DFT results

CoTi2O5 (space group Cmcm) by HSE06 -> HSE06 frequency of the strongest IR mode 384 1/cm, integrated molar absorption coefficient of the strongest IR line at the HSE06 level 2828 km/mol per formula unit, volume-normalised total infrared band strength at the HSE06 level 124.82 km/mol per Å³, fraction of the total IR intensity in the strongest line (HSE06) 25 %, highest zone-centre vibrational wavenumber from HSE06, excluding the LO shift 793 1/cm
Na3BrCl2 (space group P-3m1, No. 164) by HSE06 -> HSE06 frequency of the strongest IR mode 146 1/cm, integrated molar absorption coefficient of the strongest IR line at the HSE06 level 473 km/mol per formula unit, volume-normalised total infrared band strength at the HSE06 level 5.04 km/mol per Å³, fraction of the total IR intensity in the strongest line (HSE06) 65 %, highest zone-centre vibrational wavenumber from HSE06, excluding the LO shift 224 1/cm